{"compound": "NiSe₂V₂O₁₀", "space_group": "P1̄", "system": "neutral vacancy on the O sublattice (v_O) (site 5 of 5), 30-atom supercell, referenced to the pure elements", "method": "DFT-PBEsol", "remark": "doubtful", "defect formation energy [eV]": 3.4}
{"compound": "Ge3Si6C", "space_group": "Imm2", "system": "neutral Si vacancy (site 4 of 6), 50-atom cell, from the pure elements", "method": "DFT (LDA)", "remark": "doubtful: it includes the strain energy of another functional's geometry", "defect formation energy [eV]": 1.8}
{"compound": "Ge₃Si₅C₆", "space_group": "Cm", "system": "neutral Si on the Ge site (SiGe) (next to 2 C), 42-atom supercell, referenced to the pure elements", "method": "DFT-PBEsol", "defect formation energy [eV]": -0.5}
{"compound": "SnGe₉Si₆", "space_group": "R3m", "system": "neutral vacancy on the Ge sublattice (VGe) (site 8 of 9), 48-atom supercell, referenced to the pure elements", "method": "DFT-HSE06", "remark": "doubtful: it includes the strain energy of another functional's geometry", "defect formation energy [eV]": 3.2}